First-principles data

We ran HSE06+D3(BJ) on TiNbSe4 [P2/m] (+2% biaxial strain in the (001) plane, other dimensions held) and found that its DOS near EF (about ±0.2 eV) is 0.354 states/eV per atom, its strain-induced change in total energy is 8.045 meV atom⁻¹ and its average in-plane stress (tensile positive) is 3.172 GPa. When CaAl3Zn [I4mm] is calculated with BEEF-vdW, the volume is 20.2 Å³/atom. When TaVCSe2 [P3m1] (on the lattice of TaNbCSe2) is calculated with rVV10 (remark: without LO-TO splitting), the maximum zone-center phonon frequency (no LO-TO splitting) is 510 cm^-1. We ran DFT (PBEsol) on V3MoSi2 [Fmm2] (on the lattice of Ta3MoSi2) (remark: doubtful) and found that its electron-phonon coupling parameter is 0.986 and its electronic mean free path at T = 300 K is 1.117 nm. We ran SCAN+rVV10 on LuSeF [P4/nmm] and found that its volume is 16.4 Å³/atom. We ran DFT (PBEsol) on intermetallic HfAgPtZn [I-4m2] and found that its Poisson's ratio (Voigt–Reuss–Hill average) is 0.432. We ran HISS+SOC on titania [Pnma] and found that its calculated direct gap Eg,dir is 4.822 eV. When TiO2 (anatase, I41/amd) is measured, the smallest direct gap is 3.5 eV. We ran DFT (r2SCAN) on chalcopyrite MgGeSb2 and found that its calculated band-gap energy is 0.69 eV. We ran hybrid DFT (HSE06) on ordered Sc0.2In0.4Ga0.4N [R3m] and found that its calculated band-gap energy is 1.60 eV. When hafnium vanadium oxide (HfV2O4) [I41/amd] is calculated with HISS, the calculated band-gap energy is 4.29 eV. When intermetallic SrPdAl3 [I4mm] (+1.12% shear strain between [001] and [110]) is calculated with hybrid DFT (HSE06), the lowest q = 0 optical phonon frequency ν_opt (minus sign if imaginary) is 105.2 cm^-1. When Cs2SnCl4Br2 [I4/mmm] is calculated with hybrid DFT (HSE06), the a-axis length is 7.728 Å, the lattice parameter c is 10.65 Å, the theoretical density is 3.583 g/cm3, the ⟨dNN⟩ is 2.792 Å and the average nearest-neighbor distance for bromine atoms is 2.603 Å. We ran hybrid DFT (HSE06) on Pb3SnSSe3 [Cm] and found that its calculated direct gap Eg,dir is 0.647 eV. We ran optB86b-vdW on intermetallic NbAu5 [Cmmm] and found that its volume is 17.6 Å³/atom. We ran r2SCAN+D4 on MgAsSe2Br [C2/m] (remark: doubtful: it includes the strain energy of another functional's geometry) and found that its E_form is -0.91 eV per atom. When AgIn3As2S2 [P-4m2] (at 1.5 GPa) is calculated with hybrid DFT (HSE06), the calculated direct gap Eg,dir is 0.740 eV.